{"compound": "Cu1 Ge3 Ir4 Y2", "space_group": "P-4m2", "method": "r²SCAN", "mean Bader charge (Y) [e]": 1.85, "mean Bader charge (Ir) [e]": -1.16, "mean Bader charge (Cu) [e]": 0.09, "mean Bader charge (Ge) [e]": 0.29}